| Crystal | Symmetry | System | Theory | Remark | Result |
|---|---|---|---|---|---|
| LaFeAl2O6 | P4/mmm | - | DFT (PBEsol) | not the ground state | average DOS within approximately ±0.2 eV of the Fermi level 0.135 states/eV per atom; spin polarization around the Fermi energy -84.48 %; highest spin magnetic moment among all atomic sites 3.821 Bohr magnetons |
| Cu2PI | R-3m | at the lattice parameters of Mn2PI | AM05 | - | average DOS within approximately ±0.2 eV of the Fermi level 0.526 states/eV per atom; average band velocity magnitude at E_F 6.611 10⁵ m/s |
| TaWCrN3 | P3m1 | - | WC | - | average DOS within approximately ±0.2 eV of the Fermi level 0.470 states/eV per atom |
| TaNbAsP | Pmm2 | +1.5% biaxial strain in (001), no Poisson relaxation | DFT (PBEsol) | doubtful | average DOS within approximately ±0.2 eV of the Fermi level 0.107 states/eV per atom |
| PtPdSi2 | P2_1/m | - | LAK | - | average DOS within approximately ±0.2 eV of the Fermi level 0.248 states/eV per atom |
| FeCoPdRu | Pmmm | - | DFT (PBE) | - | average DOS within approximately ±0.2 eV of the Fermi level 1.247 states/eV per atom; average band velocity magnitude at E_F 2.973 10⁵ m/s; spin polarization around the Fermi energy 11.86 %; highest spin magnetic moment among all atomic sites 2.507 Bohr magnetons |
| beta-tin Ge | I41/amd | - | DFT-LDA | - | average DOS within approximately ±0.2 eV of the Fermi level 0.418 states/eV per atom; average band velocity magnitude at E_F 13.14 10⁵ m/s |
| PdNi3GeSi3 | Pm | - | r2SCAN+rVV10 | - | average DOS within approximately ±0.2 eV of the Fermi level 0.316 states/eV per atom |
| BAlNSb | Pmm2 | P = 6 GPa | DFT-LDA | - | average DOS within approximately ±0.2 eV of the Fermi level 0.214 states/eV per atom; average band velocity magnitude at E_F 7.819 10⁵ m/s |
| ZrNiH2 | Cmmm | - | DFT (PBEsol) | - | average DOS within approximately ±0.2 eV of the Fermi level 0.452 states/eV per atom |
| Si3CSn2 | P3m1 | - | SCAN | doubtful: the average over energy may be far from the value at the Fermi level itself, and can even change the other way | average DOS within approximately ±0.2 eV of the Fermi level 0.099 states/eV per atom |
| NbNF | Cmmm | - | r2SCAN meta-GGA | - | average DOS within approximately ±0.2 eV of the Fermi level 0.469 states/eV per atom |
| CuGaO2 | P4mm | - | PBE+D3(BJ) | - | average DOS within approximately ±0.2 eV of the Fermi level 0.349 states/eV per atom; average band velocity magnitude at E_F 5.289 10⁵ m/s |
| NbNi2Zn | P4/mmm | - | PW91 | - | average DOS within approximately ±0.2 eV of the Fermi level 0.560 states/eV per atom; average band velocity magnitude at E_F 4.196 10⁵ m/s |
| YRuB | P-62m | on the lattice of ScRuB | r2SCAN meta-GGA | doubtful | average DOS within approximately ±0.2 eV of the Fermi level 0.656 states/eV per atom |
| WMoGeSi3 | Cm | - | r2SCAN meta-GGA | - | average DOS within approximately ±0.2 eV of the Fermi level 0.077 states/eV per atom |
| MnFeCo6 | P4/mmm | biaxially strained by -1.6% in the (110) plane | DFT (PBEsol) | doubtful | average DOS within approximately ±0.2 eV of the Fermi level 1.298 states/eV per atom; spin polarization around the Fermi energy -31.56 %; highest spin magnetic moment among all atomic sites 2.429 Bohr magnetons; elastic strain energy 8.240 meV atom⁻¹; ⟨σ_∥⟩ (tension positive) -7.841 GPa |
| rutile NbO2 | - | - | DFT (PBEsol) | - | average DOS within approximately ±0.2 eV of the Fermi level 0.532 states/eV per atom |
| MnCoAsCl | P3m1 | P = 4 GPa | AM05 | - | average DOS within approximately ±0.2 eV of the Fermi level 0.712 states/eV per atom; average band velocity magnitude at E_F 2.283 10⁵ m/s; spin polarization around the Fermi energy -18.04 %; highest spin magnetic moment among all atomic sites 2.689 Bohr magnetons |
| GaAlPN | Pmm2 | - | DFT-LDA | doubtful | average DOS within approximately ±0.2 eV of the Fermi level 0.043 states/eV per atom |
| KYIn2Sb2 | Pmm2 | P = 3 GPa | DFT (PBEsol) | doubtful | average DOS within approximately ±0.2 eV of the Fermi level 0.263 states/eV per atom |
| V2ZrTi2N5 | Cm | - | rev-vdW-DF2 | - | average DOS within approximately ±0.2 eV of the Fermi level 0.614 states/eV per atom |
| Ag3Cu2NiSn2 | Pm | biaxially strained by +3% in the (001) plane | DFT (PBE) | - | average DOS within approximately ±0.2 eV of the Fermi level 0.358 states/eV per atom |
| beta-Sn | - | - | optB88-vdW | - | average DOS within approximately ±0.2 eV of the Fermi level 0.507 states/eV per atom; average band velocity magnitude at E_F 12.24 10⁵ m/s; isotropically averaged Drude plasma energy 8.817 eV; Drude ħω_p (ab-plane component) 9.156 eV; Drude ħω_p (c-axis component) 8.096 eV; direction-averaged ρλ 8.427 10⁻¹⁶ Ω m² |
| L10 PtPd | - | -1.5% biaxial strain in (001), no Poisson relaxation | rVV10 | - | average DOS within approximately ±0.2 eV of the Fermi level 1.914 states/eV per atom; elastic strain energy 10.10 meV atom⁻¹; ⟨σ_∥⟩ (tension positive) -6.920 GPa |
| LiNi2Sn | Fm-3m | biaxially strained by +2% in the (110) plane | PBEsol+SOC | - | average DOS within approximately ±0.2 eV of the Fermi level 0.659 states/eV per atom; average band velocity magnitude at E_F 4.998 10⁵ m/s |
| Hf3MoC4 | R-3m | biaxially strained by +2.25% in the (0001) plane | DFT (PBEsol) | - | average DOS within approximately ±0.2 eV of the Fermi level 0.215 states/eV per atom; elastic strain energy 19.68 meV atom⁻¹; ⟨σ_∥⟩ (tension positive) 11.74 GPa |
| C54 TiGe2 | Fddd | -2.25% biaxial strain in the (001) plane | r2SCAN meta-GGA | - | average DOS within approximately ±0.2 eV of the Fermi level 0.348 states/eV per atom; elastic strain energy 12.89 meV atom⁻¹; ⟨σ_∥⟩ (tension positive) -5.811 GPa |
| Ba2BiTaO6 | P4/mmm | - | DFT-LDA | - | average DOS within approximately ±0.2 eV of the Fermi level 0.098 states/eV per atom |
| PdNiGeSi | Pmc21 | +2.4% uniaxial strain along [100] | DFT (PBE) | - | average DOS within approximately ±0.2 eV of the Fermi level 0.240 states/eV per atom |
| SbGaN2 | P-4m2 | - | RPBE | - | average DOS within approximately ±0.2 eV of the Fermi level 0.351 states/eV per atom; average band velocity magnitude at E_F 3.954 10⁵ m/s |
| Ti3HfCN3 | Amm2 | biaxially strained by +1.5% in the (100) plane | DFT-LDA | - | average DOS within approximately ±0.2 eV of the Fermi level 0.378 states/eV per atom |